First-principles data

Compound; Space group; Case; Theory; Remark; Result
the reaction SiClCH3* → SiCH3* + Cl* on Si-terminated C54-TiSi2(111); -; -; rev-vdW-DF2; not checked against measurements; ΔE_rxn (species adsorbed separately) 0.11 eV
Al6Re; Cmcm; jump of one host Al atom into a neighboring Al vacancy, 2.69 Å jump with fractional vector 0, 0, 0.3, from the 8f Al site to an equivalent one; LAK + a wind-force scattering model; "the same calculation in r2SCAN missed its lab check; the calculated sign isn't robust; its sign is often wrong in transition metals"; electron-wind coefficient K = Z*_wind ρ for current along the jump (negative for a push along the electron flow) 18 μΩ·cm
m-phase ZrO2(010) film between TiN(001) contacts with 5.5 added oxygen atoms per square nanometer; -; "N atom (bonded to 5 Ti at 2.03 to 2.27 Å; 3.1 Å from the defect's centre; in the electrode's outer plane) at interstitial O (1.8 Å into the monoclinic ZrO2(010) from the electrode's outer plane) in a stack"; r2SCAN ΔSCF; "atoms' shifts narrowly missed their lab check; one small model of the interface; includes a wider rearrangement of the stack"; "N 1s core-electron binding energy (CEBE) from the Fermi level, with one-line calibration to experiment 396.24 eV; N 1s CLS vs. the average BE in the defect-free electrode interior -0.94 eV"
SiHCl3 over a complete fcc-hollow H adlayer on Ru(0001); -; coverage 0.99 × 10¹⁴ cm⁻², molecular state; r2SCAN+rVV10; -; "sum of the net atomic Bader charges over the adsorbate -0.01 e; Δφ upon adsorption -0.35 eV"
gaseous Sn(NH2); -; name: amidotin; r2SCAN-D4//ωB97X-D3(BJ); not checked against measurements; "vertical ionization potential 6.72 eV; AIE 6.70 eV; vertical electron affinity 0.49 eV; EA (adiabatic) 0.68 eV; negative-ion vertical detachment energy 0.87 eV"
gas-phase reaction SiH3I → SiH3 + I; -; -; ωB97M(2)//PBE0-D3(BJ); not checked against measurements; molar reaction enthalpy at 298 K 308.7 kJ mol⁻¹
OH⁻-mediated Ga–O bond scission in the Ga2O3 model cluster Ga(OH)2(H2O)-OGa(OH)2(H2O) in water; -; 3 additional explicit water molecules, 1 M etchant, hydrolysis; LC-ωPBE-D3(BJ)/SMD//B3LYP-D4; "this method missed its lab check; the metal has fewer neighbors than in many solids, so may react far more easily than its film; the metal may hold too few waters; ωB97M-V's barriers on metals are below measured ones; forms with a further bridge, which can be much lower, were left out"; "Gibbs free energy barrier at 25 °C (largest rise from the reactants or any preceding minimum) 29.6 kJ mol⁻¹; log10 of the pseudo-first-order Eyring rate constant per bond in s⁻¹ at 25 °C and 1 mol/L etchant 7.6"
SiC; P6_3mc; (0001) stacking fault (4,1), 4H polytype, Zhdanov notation read towards the Si face; LDA on r2SCAN geometries; not checked against measurements; planar fault energy 23.1 mJ/m²